Calculated properties

| crystal | symmetry | case | method | remark | net magnetic moment μ [μB per atom] |
|---|---|---|---|---|---|
| Co2PdSiO4 | Fmm2, orthorhombic | - | PBEsol | - | 0.74 |
| PuIr3B2 | P6/mmm, hexagonal | - | LDA | - | 0.85 |
| Mn4FeAl5 | P4/mmm, tetragonal | - | PBEsol+SOC | - | 0.86 |
| BaSrCrSnO6 | F-43m | -3% biaxial strain in the (001) plane | HSE06 | - | 0.20 |
| LiEuBi | P63/mmc | on the lattice of LiBaBi | r²SCAN+SOC | - | 2.33 |
| MoCoPt2 | Pmm2 | spins 90° spiral | r2SCAN | - | 0.00 |
| TiMnTe4 | C2/m, monoclinic | +0.8% biaxial strain in the (100) plane | rev-vdW-DF2 | - | 0.49 |
| FePt6Ag | P4/mmm, tetragonal | - | rSCAN | - | 0.63 |
| alpha-Sr2VO4 | I4/mmm, tetragonal | - | r2SCAN | - | 0.14 |
| PdCo2Pt5Ni2 | P2/m, monoclinic | +1% uniaxial strain along [100] | HSE06 | - | 0.93 |
| MnV2S2Se2 | C2/m, monoclinic | spins up-up-down | MGGAC | - | 0.17 |
| CoFe5 | Amm2, orthorhombic | - | PBEsol | doubtful | 0.07 |
| iron(III) iodide | P-31m, trigonal | - | r²SCAN+rVV10 | - | 1.25 |
| Ti2Ag3 | Cmcm, orthorhombic | - | PBEsol | - | 0.38 |
| Co2CuAl | P4/mmm, tetragonal | - | HSE06 | doubtful: it relaxed to a cell whose proportions differ from the given one's by over 8% | 0.85 |
| Ni3Pb | Pm-3m | on the lattice of Pd3Pb | HSEsol | - | 0.50 |
| HfFe2B2 | I4/mmm, tetragonal | - | mBEEF | - | 0.00 |
| Fe5Al3 | Im-3m, cubic | -1% biaxial strain in the (001) plane | HSEsol | - | 1.59 |
| Ta2FeIr2CoAl2 | P-4m2, tetragonal | - | r2SCAN | - | 0.37 |
| Y3Co7Ru2 | R-3m, rhombohedral | - | r2SCAN | - | 1.07 |
| AgInVF6 | F-43m, cubic | - | SCAN | - | 0.11 |
| TiAl5TaFe2 | Cm, monoclinic | - | PBEsol | - | 0.12 |
| Cs4CrS4 | I-42m, tetragonal | - | HSE06 | - | 0.22 |
| CoNi5Al2 | I4/mmm | on the lattice of Ni5PtAl2 | PBEsol | - | 0.33 |
| Pb2FeBiO6 | Fm-3m, cubic | - | optB88-vdW+SOC | - | 0.43 |
| BaTi2AlO6 | Cm, monoclinic | -2% uniaxial strain along [001] | PBEsol | - | 0.09 |
| Cs2NiRhS4 | P2/c, monoclinic | -3% uniaxial strain along [010], other dimensions held | PBEsol | - | 0.12 |
| Fe2Pd3Ni3 | Pmmm, orthorhombic | -3% biaxial strain in the (001) plane, other dimensions held | mBEEF | - | 1.23 |
| RbVSiO4 | Pna2_1, orthorhombic | - | r2SCAN | - | 0.29 |
| Fe3Co2Ni | P-3m1 | - | revTPSS | - | 2.13 |
| MgMoF6 | R-3, rhombohedral | - | HSE06 | - | 0.25 |
| La2FeHgO6 | R-3, rhombohedral | on the lattice of La2FeZnO6 | r2SCAN | - | 0.29 |